Task: estimate the DFT-r2SCAN result for an interstitial helium atom (He_{i}) in ScAl (Pm-3m) (ground-state configuration, He adjacent to 2 Sc).
Answer: d_min(He-Sc) 1.84 Å and shortest distance from He to any Sc site of the undistorted host lattice 1.69 Å